| crystal | space group | theory | result |
|---|---|---|---|
| TmH3 | P-3c1 | DFT (r2SCAN) | threshold photon energy ħω_ib for interband absorption 2.12 eV; α_s (opaque sample) 77 %; visible light transmission (VLT) through a 10 nm film 75 %; width of the energy range where the principal components of Re ε differ in sign 0.00 eV; interband ε_2 averaged over 800–2500 nm 0.00 |
| IrGeAs | P2_1/c | DFT (r2SCAN) | threshold photon energy ħω_ib for interband absorption 0.64 eV; α_s (opaque sample) 56 %; visible light transmission (VLT) through a 10 nm film 28 %; width of the energy range where the principal components of Re ε differ in sign 0.00 eV; interband ε_2 averaged over 800–2500 nm 6.8 |
| TbH3 | P-3c1 | DFT (r2SCAN) | threshold photon energy ħω_ib for interband absorption 2.07 eV; α_s (opaque sample) 76 %; visible light transmission (VLT) through a 10 nm film 74 %; width of the energy range where the principal components of Re ε differ in sign 0.00 eV; interband ε_2 averaged over 800–2500 nm 0.00 |
| Heusler Ru2TaAl | Fm-3m | DFT (r2SCAN) | threshold photon energy ħω_ib for interband absorption 0.51 eV; α_s (opaque sample) 49 %; visible light transmission (VLT) through a 10 nm film 17 %; interband ε_2 averaged over 800–2500 nm 8.8 |
| YCu4In | F-43m | DFT (r2SCAN) | threshold photon energy ħω_ib for interband absorption 0.69 eV; quasi-static Q_LSPR (−ε_1/ε_2) at 633 nm 0.48; α_s (opaque sample) 33 %; visible light transmission (VLT) through a 10 nm film 14 %; interband ε_2 averaged over 800–2500 nm 38 |
| Fr2In3 | I4/mmm | DFT (r2SCAN) | threshold photon energy ħω_ib for interband absorption 0.39 eV; α_s (opaque sample) 48 %; visible light transmission (VLT) through a 10 nm film 26 %; width of the energy range where the principal components of Re ε differ in sign 0.00 eV; interband ε_2 averaged over 800–2500 nm 16 |
| BaSrSb2 | Cm | r²SCAN+rVV10 | threshold photon energy ħω_ib for interband absorption 0.41 eV; α_s (opaque sample) 67 %; visible light transmission (VLT) through a 10 nm film 44 %; width of the energy range where the principal components of Re ε differ in sign 0.00 eV; interband ε_2 averaged over 800–2500 nm 4.2 |
| SrPdBN | P4/nmm | DFT (r2SCAN) | threshold photon energy ħω_ib for interband absorption 0.35 eV; α_s (opaque sample) 63 %; visible light transmission (VLT) through a 10 nm film 51 %; width of the energy range where the principal components of Re ε differ in sign 0.00 eV; interband ε_2 averaged over 800–2500 nm 18 |
| Li3NdBi2 | P-3m1 | DFT (r2SCAN) | threshold photon energy ħω_ib for interband absorption 0.90 eV; α_s (opaque sample) 56 %; visible light transmission (VLT) through a 10 nm film 33 %; width of the energy range where the principal components of Re ε differ in sign 0.00 eV; interband ε_2 averaged over 800–2500 nm 6.2 |
| Ba2AuP2 | C2/m | r²SCAN+rVV10 | threshold photon energy ħω_ib for interband absorption 0.31 eV; α_s (opaque sample) 62 %; visible light transmission (VLT) through a 10 nm film 37 %; width of the energy range where the principal components of Re ε differ in sign 0.00 eV; interband ε_2 averaged over 800–2500 nm 5.1 |
| TiCoRhGe | F-43m | DFT (r2SCAN) | threshold photon energy ħω_ib for interband absorption 0.84 eV; α_s (opaque sample) 49 %; visible light transmission (VLT) through a 10 nm film 14 %; interband ε_2 averaged over 800–2500 nm 11 |
| SrCaCu2Sb2 | P-3m1 | DFT (r2SCAN) | threshold photon energy ħω_ib for interband absorption 1.42 eV; α_s (opaque sample) 56 %; visible light transmission (VLT) through a 10 nm film 16 %; width of the energy range where the principal components of Re ε differ in sign 0.00 eV; interband ε_2 averaged over 800–2500 nm 0.32 |
| Ag3Bi3SnSe8 | R-3m | r²SCAN+rVV10 | threshold photon energy ħω_ib for interband absorption 0.86 eV; α_s (opaque sample) 51 %; visible light transmission (VLT) through a 10 nm film 14 %; width of the energy range where the principal components of Re ε differ in sign 0.00 eV; interband ε_2 averaged over 800–2500 nm 3.6 |
| GeTe | R-3m | r²SCAN+rVV10 | threshold photon energy ħω_ib for interband absorption 0.55 eV; α_s (opaque sample) 51 %; visible light transmission (VLT) through a 10 nm film 19 %; width of the energy range where the principal components of Re ε differ in sign 0.00 eV; interband ε_2 averaged over 800–2500 nm 8.7 |
| GeP | R3m | r²SCAN+rVV10 | threshold photon energy ħω_ib for interband absorption 2.07 eV; α_s (opaque sample) 66 %; visible light transmission (VLT) through a 10 nm film 52 %; width of the energy range where the principal components of Re ε differ in sign 0.00 eV; interband ε_2 averaged over 800–2500 nm 0.03 |
| Ca2CuP2 | C2/m | DFT (r2SCAN) | threshold photon energy ħω_ib for interband absorption 0.94 eV; α_s (opaque sample) 64 %; visible light transmission (VLT) through a 10 nm film 37 %; width of the energy range where the principal components of Re ε differ in sign 0.00 eV; interband ε_2 averaged over 800–2500 nm 2.3 |
| Ba2SbAs | Cm | r²SCAN+rVV10 | threshold photon energy ħω_ib for interband absorption 0.50 eV; α_s (opaque sample) 67 %; visible light transmission (VLT) through a 10 nm film 45 %; width of the energy range where the principal components of Re ε differ in sign 0.00 eV; interband ε_2 averaged over 800–2500 nm 3.7 |
| Tl2PdSe2 | Pbam | r²SCAN+rVV10 | threshold photon energy ħω_ib for interband absorption 0.66 eV; α_s (opaque sample) 54 %; visible light transmission (VLT) through a 10 nm film 34 %; width of the energy range where the principal components of Re ε differ in sign 0.00 eV; interband ε_2 averaged over 800–2500 nm 12 |
| KSrFeCmO6 | F-43m | r²SCAN+U | threshold photon energy ħω_ib for interband absorption 0.68 eV; quasi-static Q_LSPR (−ε_1/ε_2) at 633 nm 0.19; α_s (opaque sample) 61 %; visible light transmission (VLT) through a 10 nm film 55 %; interband ε_2 averaged over 800–2500 nm 11 |
| AgCuSb2Se4 | C2 | r²SCAN+rVV10 | threshold photon energy ħω_ib for interband absorption 0.51 eV; α_s (opaque sample) 56 %; visible light transmission (VLT) through a 10 nm film 24 %; width of the energy range where the principal components of Re ε differ in sign 0.00 eV; interband ε_2 averaged over 800–2500 nm 4.8 |
| BiInSe2 | C2/m | r²SCAN+rVV10 | threshold photon energy ħω_ib for interband absorption 0.68 eV; α_s (opaque sample) 64 %; visible light transmission (VLT) through a 10 nm film 38 %; width of the energy range where the principal components of Re ε differ in sign 0.00 eV; interband ε_2 averaged over 800–2500 nm 2.9 |
| Cs2LiTlBi2 | Ibam | r²SCAN+rVV10 | threshold photon energy ħω_ib for interband absorption 0.53 eV; α_s (opaque sample) 63 %; visible light transmission (VLT) through a 10 nm film 45 %; width of the energy range where the principal components of Re ε differ in sign 0.00 eV; interband ε_2 averaged over 800–2500 nm 7.8 |
| NiSi4P4 | P1 | DFT (r2SCAN) | threshold photon energy ħω_ib for interband absorption 0.31 eV; α_s (opaque sample) 58 %; visible light transmission (VLT) through a 10 nm film 28 %; width of the energy range where the principal components of Re ε differ in sign 0.00 eV; interband ε_2 averaged over 800–2500 nm 8.6 |
| IrS2 | P-1 | r²SCAN+rVV10 | threshold photon energy ħω_ib for interband absorption 0.39 eV; α_s (opaque sample) 59 %; visible light transmission (VLT) through a 10 nm film 27 %; width of the energy range where the principal components of Re ε differ in sign 0.00 eV; interband ε_2 averaged over 800–2500 nm 4.9 |
| Ra2SrN2 | P-3m1 | r²SCAN+rVV10 | threshold photon energy ħω_ib for interband absorption 0.36 eV; α_s (opaque sample) 63 %; visible light transmission (VLT) through a 10 nm film 57 %; width of the energy range where the principal components of Re ε differ in sign 0.00 eV; interband ε_2 averaged over 800–2500 nm 7.8 |
| rock-salt LaSb | - | r²SCAN+rVV10 | threshold photon energy ħω_ib for interband absorption 0.32 eV; α_s (opaque sample) 62 %; visible light transmission (VLT) through a 10 nm film 39 %; interband ε_2 averaged over 800–2500 nm 11 |
| Sn3As2Te6 | P-3 | r²SCAN+rVV10 | threshold photon energy ħω_ib for interband absorption 0.36 eV; α_s (opaque sample) 50 %; visible light transmission (VLT) through a 10 nm film 19 %; width of the energy range where the principal components of Re ε differ in sign 0.00 eV; interband ε_2 averaged over 800–2500 nm 13 |
| Sc4Se5S | C2/m | DFT (r2SCAN) | threshold photon energy ħω_ib for interband absorption 1.94 eV; α_s (opaque sample) 68 %; visible light transmission (VLT) through a 10 nm film 42 %; width of the energy range where the principal components of Re ε differ in sign 0.00 eV; interband ε_2 averaged over 800–2500 nm 0.08 |
| ZrCoIrSn | F-43m | DFT (r2SCAN) | threshold photon energy ħω_ib for interband absorption 1.18 eV; α_s (opaque sample) 50 %; visible light transmission (VLT) through a 10 nm film 18 %; interband ε_2 averaged over 800–2500 nm 2.0 |
| ZrTeSe | P3m1 | r²SCAN+rVV10 | threshold photon energy ħω_ib for interband absorption 0.64 eV; quasi-static Q_LSPR (−ε_1/ε_2) at 633 nm 0.24; α_s (opaque sample) 58 %; visible light transmission (VLT) through a 10 nm film 52 %; width of the energy range where the principal components of Re ε differ in sign 0.00 eV; interband ε_2 averaged over 800–2500 nm 10 |
| BiInS2 | P2_1/m | r²SCAN+rVV10 | threshold photon energy ħω_ib for interband absorption 0.90 eV; α_s (opaque sample) 66 %; visible light transmission (VLT) through a 10 nm film 43 %; width of the energy range where the principal components of Re ε differ in sign 0.00 eV; interband ε_2 averaged over 800–2500 nm 1.6 |
| AgAuSe4 | P2_1/m | r²SCAN+rVV10 | threshold photon energy ħω_ib for interband absorption 0.87 eV; α_s (opaque sample) 55 %; visible light transmission (VLT) through a 10 nm film 25 %; width of the energy range where the principal components of Re ε differ in sign 0.00 eV; interband ε_2 averaged over 800–2500 nm 5.0 |